crystal & system & functional & remark & result \\
\hline
one chlorine atom introduced into the amorphous W2N structure & in one cell, at the most stable site, with nearby atoms W 2.54, W 2.56, W 2.63, N 2.79, N 2.82, W 3.00, W 3.13, W 3.17 Å away & r2SCAN meta-GGA & a most stable site has a host atom moved to another place, and a lower one may have been missed; a learned potential made the glass & vibrational frequency of Cl in the fixed host (lowest of three modes) 190 cm⁻¹; vibrational frequency of Cl in the fixed host (middle of three modes) 200 cm⁻¹; vibrational frequency of Cl in the fixed host (highest of three modes) 273 cm⁻¹ \\
reaction Al(CH3CH(CH2)CH3)3* → Al(CH3CH(CH2)CH3)2* + CH3CH(CH2)CH3* on Al-terminated RuAl(100) precovered with 2.5 (Cp) per nm² & surface cell area 1.61 nm² & optB88-vdW//rev-vdW-DF2 & the same calculation in rev-vdW-DF2 missed its lab check on clean surfaces' barriers; the clean surface was searched harder than the layer; it binds differently on the clean surface & energy of the transition state less that on the clean surface, both relative to the gas 0.68 eV \\
TaBr5 adsorbate on Al-terminated Al3Ta(110) bearing 17.2 H atoms nm⁻² & surface cell area 1.4 nm² & r²SCAN+rVV10//rev-vdW-DF2 & the same calculation in rev-vdW-DF2 missed its lab check on clean surfaces; the surface itself rearranges; the layer rearranges into a higher form than its reference, and a lower one may exist; it may split as it lands; the search may have missed a lower arrangement of the layer; may include a further rebuilding of the surface & adsorption energy (negative if bound) -1.49 eV; change in adsorption energy from the clean surface (positive if weaker) 1.15 eV \\
low quartz (silica) & sulfur–hydrogen complex (S_{O}–H_{i}), ground-state configuration in each charge state & r2SCAN meta-GGA & not checked against measurements & transition level above valence band (+1/-1) 4.12 eV; pressure coefficient of the transition level's height above the valence band (+1/-1) 56 meV/GPa; pressure coefficient of the transition level's depth below the conduction band (+1/-1) 37 meV/GPa \\